At the r²SCAN+rVV10 level, Hf(NEt2)4 adsorbed on Si(100)-(2×1), with one OH and one H on each dimer, and every OH on the same side of the row (coverage 0.42 per nm², reacted: HfC16H41N4 (with H from the surface, on O)) (remark: not checked against measurements; other products may be lower) shows a reactive adsorption energy from the gas (negative if exothermic) of -2.05 eV. At the RPBE-D3//r²SCAN+rVV10 level, HfBr4 adsorbed on dried amorphous SiO2, with strained, exposed Si and 1.4 free OH per nm² (coverage 0.69 per nm², reacted: split into HfBr3 (on O and Si) and Br (on Si), 1 Br-Hf bond opened) (remark: the same calculation in r2SCAN+rVV10 missed its lab check; one small patch, and a learned potential made the glass; the surface is metastable, as it has a lower form; other products may be lower) shows a reactive adsorption energy from the gas (negative if exothermic) of -3.22 eV. At the RPBE-D3//r²SCAN+rVV10 level, adsorbed SiCl2 on a bare α-Al2O3 (0001) surface (coverage 0.73 per nm², reacted: split into Si (on O) and 2 × Cl (on Al), 2 Si-Cl bonds opened) (remark: not checked against measurements) shows a reactive adsorption energy from the gas (negative if exothermic) of -3.81 eV. At the rev-vdW-DF2 level, adsorbed SF6 on the O-terminated TiN(111) surface, where O fully occupies the next N layer and every third O carries one H (coverage 1.08 per nm², reacted: split into SF4 (unbound) and 2 × F (on Ti), 2 S-F bonds opened) (remark: not checked against measurements; an idealized termination; other products may be lower) shows a reactive adsorption energy from the gas (negative if exothermic) of -4.01 eV. According to RPBE-D3//r²SCAN+rVV10, HfCl4/r-SnO2(110) (clean) (coverage 0.78 per nm², reacted: split into HfCl3 (on O and Sn) and Cl (on Sn), 1 Hf-Cl bond opened) (remark: not checked against measurements; depends on the slab's thickness; other products may be lower) has a reactive adsorption energy from the gas (negative if exothermic) of -3.13 eV. According to rev-vdW-DF2//r²SCAN+rVV10, MoOCl4 adsorbed on amorphous HfO2 with 6.7 OH per nm² (coverage 0.84 per nm², reacted: split into MoOCl3 (on O) and Cl (on Hf), 1 Mo-Cl bond opened) (remark: not checked against measurements; one small patch, and a learned potential made the glass; other products may be lower) has a reactive adsorption energy from the gas (negative if exothermic) of -1.96 eV. At the RPBE-D3//r²SCAN+rVV10 level, F2 on Si0.5Ge0.5(100)-(2×1):H, one H on every dimer atom (coverage 0.82 per nm², reacted: split into 2 × F (on Si), 1 F-F bond opened) (remark: not checked against measurements; one random arrangement of the alloy) shows a reactive adsorption energy from the gas (negative if exothermic) of -7.47 eV.